Computed values

Nb3S4 (P63/m) was studied in r2SCAN, where its CIE L* equals 71, its CIELAB red-green coordinate a* equals -4, its yellowness (b*) equals 0.00 and its colour coordinate C* (CIELAB) equals 4.
Within r2SCAN, Y2ZnSnGe (Pmmn, orthorhombic) is found to have a CIE L* of 76, a CIELAB red-green coordinate a* of 0.00, a yellowness (b*) of 7 and a colour coordinate C* (CIELAB) of 7.
Within r2SCAN+rVV10, Ba2AgBi3 (Pmm2, orthorhombic) is found to have a CIE L* of 73, a CIELAB red-green coordinate a* of -2, a yellowness (b*) of 1 and a colour coordinate C* (CIELAB) of 2.
Within r2SCAN, La2Rh2Ag (Immm, orthorhombic) is found to have a CIE L* of 75, a CIELAB red-green coordinate a* of 2, a yellowness (b*) of 1 and a colour coordinate C* (CIELAB) of 2.
Within r2SCAN, NiGe2P3 (Imm2) is found to have a CIE L* of 71, a CIELAB red-green coordinate a* of -2, a yellowness (b*) of -4 and a colour coordinate C* (CIELAB) of 4.
Within r2SCAN, Zr2CrPt (P4/mmm, tetragonal) is found to have a CIE L* of 80, a CIELAB red-green coordinate a* of -2, a yellowness (b*) of 3 and a colour coordinate C* (CIELAB) of 4.
Within r2SCAN, BaCoRuP2 (I-4m2, tetragonal) is found to have a CIE L* of 70, a CIELAB red-green coordinate a* of 0.00, a yellowness (b*) of 5 and a colour coordinate C* (CIELAB) of 5.
Au3InSb2 (I4/mmm) was studied in r2SCAN, where its CIE L* equals 93, its CIELAB red-green coordinate a* equals 0.00, its yellowness (b*) equals 1 and its colour coordinate C* (CIELAB) equals 1.
SrCuAuP (P4/nmm, tetragonal) was studied in r2SCAN, where its CIE L* equals 68, its CIELAB red-green coordinate a* equals 9, its yellowness (b*) equals 11 and its colour coordinate C* (CIELAB) equals 14.
Within r2SCAN, Ca2Pt4Ga3As (P-4m2, tetragonal) is found to have a CIE L* of 85, a CIELAB red-green coordinate a* of -1, a yellowness (b*) of 12 and a colour coordinate C* (CIELAB) of 12.
Within r2SCAN, Zn3Ga7 (C2/m) is found to have a CIE L* of 97, a CIELAB red-green coordinate a* of 0.00, a yellowness (b*) of 0.00 and a colour coordinate C* (CIELAB) of 0.00.
ZnSc6S4 (Cmcm, orthorhombic) was studied in r2SCAN, where its CIE L* equals 75, its CIELAB red-green coordinate a* equals 6, its yellowness (b*) equals 13 and its colour coordinate C* (CIELAB) equals 14.
Nb3C2 (Fddd) was studied in r2SCAN, where its CIE L* equals 77, its CIELAB red-green coordinate a* equals -1, its yellowness (b*) equals 2 and its colour coordinate C* (CIELAB) equals 2.
Within r2SCAN, ScNb5C5 (C2/m, monoclinic) is found to have a CIE L* of 76, a CIELAB red-green coordinate a* of -1, a yellowness (b*) of 4 and a colour coordinate C* (CIELAB) of 4.
Within r2SCAN, Zr4AlGe (P4/mcc, tetragonal) is found to have a CIE L* of 77, a CIELAB red-green coordinate a* of -2, a yellowness (b*) of 3 and a colour coordinate C* (CIELAB) of 4.
Within r2SCAN, La2MgRh3As4 (P-4m2) is found to have a CIE L* of 68, a CIELAB red-green coordinate a* of 1, a yellowness (b*) of -3 and a colour coordinate C* (CIELAB) of 3.
La2ScRh3Ge4 (P-4m2, tetragonal) was studied in r2SCAN, where its CIE L* equals 73, its CIELAB red-green coordinate a* equals 1, its yellowness (b*) equals 4 and its colour coordinate C* (CIELAB) equals 4.
Within r2SCAN, DyRh3B2 (P6/mmm, hexagonal) is found to have a CIE L* of 78, a CIELAB red-green coordinate a* of 2, a yellowness (b*) of 7 and a colour coordinate C* (CIELAB) of 7.
La2Rh3Sn (R-3m, rhombohedral) was studied in r2SCAN, where its CIE L* equals 77, its CIELAB red-green coordinate a* equals 3, its yellowness (b*) equals 2 and its colour coordinate C* (CIELAB) equals 4.
Zr8Al (I4/mmm, tetragonal) was studied in r2SCAN, where its CIE L* equals 80, its CIELAB red-green coordinate a* equals 2, its yellowness (b*) equals 4 and its colour coordinate C* (CIELAB) equals 4.
Within r2SCAN, LaCuGa4 (Cmcm, orthorhombic) is found to have a CIE L* of 85, a CIELAB red-green coordinate a* of 0.00, a yellowness (b*) of 3 and a colour coordinate C* (CIELAB) of 3.
Li2Sr2Ge3 (Cmcm) was studied in r2SCAN, where its CIE L* equals 64, its CIELAB red-green coordinate a* equals -1, its yellowness (b*) equals -8 and its colour coordinate C* (CIELAB) equals 8.
Y8InS4 (I4/m, tetragonal) was studied in r2SCAN+rVV10, where its CIE L* equals 71, its CIELAB red-green coordinate a* equals -1, its yellowness (b*) equals 4 and its colour coordinate C* (CIELAB) equals 4.
zirconium nitride (ZrN) (P6_3/mmc, hexagonal) was studied in r2SCAN, where its CIE L* equals 63, its CIELAB red-green coordinate a* equals 9, its yellowness (b*) equals 4 and its colour coordinate C* (CIELAB) equals 10.